Compound & Functional & Remark & Height of the Ni atom above the sheet's outer atomic plane (charge 0) [Å] & Bader charge of the Ni atom (charge 0) [e] & Net spin moment (charge -1) [μB] & Distance from the Ni atom to its nearest neighbour, Ga (charge -1) [Å] & Height of the Ni atom above the sheet's outer atomic plane (charge -1) [Å] & Bader charge of the Ni atom (charge -1) [e] \\
\hline
Ni adatom on free-standing monolayer GaTe & hybrid DFT (HSE06) & the same atoms are lower as another defect; such sites, shapes and spins missed their lab check & 0.54 & -0.12 & 1 & 2.20 & 0.38 & -0.03 \\